{"compound": "mercury(II) bromide iodide", "space_group": "#59", "method": "r2SCAN+D4", "energy cost of exfoliation per unit area (ΔE_exf) [meV/Å^2]": 10.7}
{"compound": "gallium selenide", "space_group": "#12", "method": "r2SCAN+D4", "energy cost of exfoliation per unit area (ΔE_exf) [meV/Å^2]": 14.3}
{"compound": "alpha-hafnium nitride iodide", "method": "r2SCAN+D4", "energy cost of exfoliation per unit area (ΔE_exf) [meV/Å^2]": 10.9}
{"compound": "SrGeI4", "space_group": "P21/m", "method": "r2SCAN+rVV10", "energy cost of exfoliation per unit area (ΔE_exf) [meV/Å^2]": 11.0}
{"compound": "Ti2N2IBr", "space_group": "#25", "method": "r2SCAN+D4", "energy cost of exfoliation per unit area (ΔE_exf) [meV/Å^2]": 12.9}
{"compound": "pašavaite (Pd3Pb2Te2)", "method": "r2SCAN+rVV10", "energy cost of exfoliation per unit area (ΔE_exf) [meV/Å^2]": 36.4}
{"compound": "Pb2Ge10Te11I2", "space_group": "#8", "method": "r2SCAN+rVV10", "energy cost of exfoliation per unit area (ΔE_exf) [meV/Å^2]": 14.8}
{"compound": "tetragonal silver iodide", "method": "r2SCAN+D4", "energy cost of exfoliation per unit area (ΔE_exf) [meV/Å^2]": 12.6}